{"formula": "a 2-atom Cu cluster on Si(100)-(2×1), with one OH and one H on each dimer, and every OH on the same side of the row", "case": "lowest form found, unreacted with the surface", "xc": "HSE06+D3(BJ)//r²SCAN+rVV10", "remark": "the same calculation in r2SCAN+rVV10 missed its lab check; an atom lies within the surface", "average energy per atom needed to remove all atoms of the cluster from the surface to vacuum as free atoms [eV]": 2.13}
{"formula": "Rh2 supported on trimethylsilylated α-cristobalite SiO2(101) with OSiMe3 and OH surface densities of 2.4 and 2.4 nm⁻², respectively", "case": "lowest-energy geometry found, no chemical reaction with the support", "xc": "HSE06+D3(BJ)//r²SCAN+rVV10", "remark": "the same calculation in r2SCAN+rVV10 missed its lab check; may include a change of the surface itself; an atom lies within the surface; rests on an intact structure that is metastable against reacting with the surface; the flat form isn't level", "average energy per atom needed to remove all atoms of the cluster from the surface to vacuum as free atoms [eV]": 1.78}